{"formula": "PdAg₄Au₇", "sg": "P-1", "xc": "r2SCAN", "states at Fermi level with spin-orbit coupling [per eV per atom]": 0.26}
{"formula": "LaY₅S₆", "sg": "C2/m", "xc": "r2SCAN", "field gradient Vzz (La) [×10²¹ V/m²]": -0.79, "field gradient's asymmetry (La)": 0.13, "quadrupole coupling size (La) [MHz]": 3.91, "highest NQR line (La) [MHz]": 0.837}
{"formula": "DL-alanine (C₃H₇NO₂)", "xc": "r2SCAN+rVV10", "electron mass (along b) [m_e]": 4.0, "electron mass (along c) [m_e]": 5.4, "electron mass (along a) [m_e]": 46}
{"formula": "cubic Laves phase EuIr₂", "xc": "r2SCAN", "interband ε2 (0.5 eV)": 71, "interband ε2 (0.75 eV)": 55, "interband ε2 (1 eV)": 54, "interband ε2 (1.25 eV)": 42, "interband ε2 (1.5 eV)": 51, "interband ε2 (2 eV)": 38}
{"formula": "TiFe₆Ge", "sg": "P4/mmm", "xc": "r2SCAN", "remark": "metallic, and in good metals electrons carry most of the heat", "bulk over shear modulus": 2.58, "longitudinal sound speed [km/s]": 5.40, "transverse sound speed [km/s]": 2.73, "mean sound speed [km/s]": 3.06, "Debye temperature [K]": 394, "minimum lattice thermal conductivity [W/(m K)]": 1.1}
{"formula": "YSnBi", "sg": "Cmcm", "xc": "r2SCAN+rVV10", "permittivity at 633 nm (ε1)": -2.0, "permittivity at 633 nm (ε2)": 17}
{"formula": "Cs₂Ba₂USe₆", "sg": "C2/m", "xc": "r2SCAN+rVV10", "volume [Å³ per atom]": 39.8}
{"formula": "Tl₂Ag₂US₄", "sg": "C2/m", "xc": "r2SCAN", "magnetisation [T]": 0.11}